Within DFT-PBEsol, trigonal ordered Mg0.5Zn0.5O (P3m1, #156) (P3m1 site ordering, fraction of unlike pairs = 17%) is found to have an energy measured from that of the P3m1 ordering with an unlike-pair fraction of 33% of 2.449 meV per atom.